{"compound": "Pt2Au13", "space_group": "P-1", "method": "r²SCAN", "Pt 5d partial density of states at the Fermi level per eV per Pt atom": 0.42, "Au 5d partial density of states at the Fermi level per eV per Au atom": 0.085}
{"compound": "ScNb6Sn5", "space_group": "R-3m, No. 166", "method": "r²SCAN", "absorption cross section per particle volume (C_abs/V) for a small sphere immersed in water, 400 to 700 nm [μm²/μm³]": 12, "absorption cross section per particle volume (C_abs/V) for a small sphere immersed in water, 700 to 1350 nm [μm²/μm³]": 4.8}
{"compound": "Hf4NiPt3", "space_group": "Pm, No. 6", "method": "r²SCAN", "Hf 5d electron count per atom (filled states)": 3.0, "centre of gravity of the occupied Hf 5d states with respect to the Fermi energy [eV]": -2.83, "Ni 3d electron count per atom (filled states)": 8.8, "centre of gravity of the occupied Ni 3d states with respect to the Fermi energy [eV]": -2.17, "Pt 5d electron count per atom (filled states)": 8.8, "centre of gravity of the occupied Pt 5d states with respect to the Fermi energy [eV]": -4.35}
{"compound": "Sc5Mg3", "space_group": "P4/mmm, No. 123", "method": "r²SCAN", "bulk resistivity times mean free path along the axis where the product is largest [×10⁻¹⁶ Ω m²]": 318}
{"compound": "ZrCuGeAs", "space_group": "P4/nmm, No. 129", "method": "r²SCAN", "Re(ε) at 633 nm": -0.78, "ε_2 at 633 nm": 27}
{"compound": "NaCuTiSeS2", "space_group": "Cmcm, No. 63", "method": "HSE", "calculated E_gap [eV]": 0.2}
{"compound": "Cs2NiCl6", "space_group": "Fm-3m, No. 225", "method": "r²SCAN+U+rVV10", "EFG V_zz (Cs) [×10²¹ V/m²]": 0.00, "EFG V_zz (Ni) [×10²¹ V/m²]": 0.00, "EFG V_zz (Cl) [×10²¹ V/m²]": 27.7, "quadrupole asymmetry parameter for chlorine": 0.00, "magnitude of C_Q(Cl) [MHz]": 54.7, "highest nuclear quadrupole resonance frequency of chlorine [MHz]": 27.4}
{"compound": "BiCmBr6", "space_group": "C2", "method": "r²SCAN+rVV10 shifted to the HSE06 gap", "n(589 nm, E ⊥ ab)": 2.08, "n_a(589 nm)": 2.13, "refractive index at 589 nm for light polarized along b": 2.13}